Calculated properties

Compound & Symmetry & Theory & Remark & Result & experimental value \\
\hline
NiMn$_2$GeO$_6$ & R3 & r2SCAN+U & - & largest atomic moment 4.05 μB; magnetisation 0.72 T; lead of parallel spins over the best other order -26.8 meV per magnetic atom & - \\
Cu2CoO4 & Fd-3m & r2SCAN+U & - & largest atomic moment 2.29 μB; magnetisation 0.16 T; size of the spin polarisation at Fermi level 13 %; lead of parallel spins over the best other order -108 meV per magnetic atom & - \\
GdHfH$_4$ & P4/mmm & r2SCAN & - & largest atomic moment 6.89 μB; magnetisation 1.36 T; size of the spin polarisation at Fermi level 22 %; lead of parallel spins over the best other order 8 meV per magnetic atom & - \\
Dy3CoGaSe7 & P63 & r2SCAN & 4f moments left out & largest atomic moment 2.41 μB; magnetisation 0.00 T; lead of parallel spins over the best other order -2 meV per magnetic atom & - \\
MgMn$_4$Te$_5$ & C222$_1$ & r2SCAN+rVV10 & - & largest atomic moment 4.45 μB; magnetisation 0.00 T; lead of parallel spins over the best other order -116 meV per magnetic atom & - \\
EuRh$_2$Be$_2$ & I4/mmm & PBE & - & largest atomic moment 6.56 μB; magnetisation 0.00 T; size of the spin polarisation at Fermi level 0.0 %; lead of parallel spins over the best other order -3 meV per magnetic atom & - \\
Ni3Ga & Pm-3m & PBE & - & largest atomic moment 0.30 μB; magnetisation 0.21 T; size of the spin polarisation at Fermi level 63 %; lead of parallel spins over the best other order 9 meV per magnetic atom & Ni3Ga (Pm-3m): saturation moment per atom = 0.122 μB (doped with 1 at.% Fe; printed per Fe atom, magnetization) \\
Li16Mn6SeO23 & Cm & r2SCAN+U & the magnetic order is undecided & largest atomic moment 2.62 μB; magnetisation 0.51 T & - \\
MnVO$_4$ & C2/c & r2SCAN+U & - & largest atomic moment 3.33 μB; magnetisation 0.00 T; lead of parallel spins over the best other order -2 meV per magnetic atom & - \\
OsN$_4$F$_3$ & Cc & r2SCAN & the magnetic order is undecided & largest atomic moment 0.43 μB; magnetisation 0.00 T; lead of parallel spins over the best other order -0.3 meV per magnetic atom & - \\
LiMnRuBr6 & P312 & r2SCAN+U+rVV10 & - & largest atomic moment 4.52 μB; magnetisation 0.00 T; lead of parallel spins over the best other order -3 meV per magnetic atom & - \\
Fe3F10 & P-1 & PBE & - & largest atomic moment 3.81 μB; magnetisation 0.25 T; lead of parallel spins over the best other order -179 meV per magnetic atom & - \\
Cs$_2$Bi$_2$MnS$_5$ & Pnma & r2SCAN+rVV10 & - & largest atomic moment 4.12 μB; magnetisation 0.00 T; lead of parallel spins over the best other order -60 meV per magnetic atom & - \\
CuMnTeI & I2$_1$2$_1$2$_1$ & r2SCAN & - & largest atomic moment 4.33 μB; magnetisation 0.00 T; lead of parallel spins over the best other order -57 meV per magnetic atom & - \\
K$_6$Ni$_5$Mn$_6$O$_{23}$ & P1 & r2SCAN+U & the magnetic order is undecided & largest atomic moment 2.63 μB; magnetisation 0.23 T; lead of parallel spins over the best other order -19 meV per magnetic atom & - \\
Fe$_3$Mo$_2$O$_{10}$ & P$\bar{1}$ & r2SCAN+U & - & largest atomic moment 3.89 μB; magnetisation 0.00 T; lead of parallel spins over the best other order -71 meV per magnetic atom & - \\